DFT results

According to PET-OMAD-S (machine-learned potential), Cs4Pt2S2TeSe (#8) (under 6 GPa pressure) has a volume of 26.7 Å³ per atom.
According to DFT (LDA), HgCd3SeTe3 (R3m) has a volume of 31.9 Å³ per atom.
At the DFT (r2SCAN) level, In3AlP3As (#38) shows a volume of 25.0 Å³ per atom.
At the BEEF-vdW level, SnGeSe4 (C2/m) shows a volume of 27.7 Å³ per atom.
According to TPSS, ScZrSnC (#186) has a volume of 18.1 Å³ per atom.
According to PET-OMat-S (machine-learned potential), RbMgAgTe2 (#119) (ε_[001] = -1%, uniaxial) has a volume of 32.8 Å³ per atom.
According to PET-MAD-S 1.6 (machine-learned potential), Ta2TiIr (Fm-3m) has a volume of 16.2 Å³ per atom.
At the PET-OMat-S (machine-learned potential) level, MgRuPtAl (#216) shows a volume of 14.5 Å³ per atom.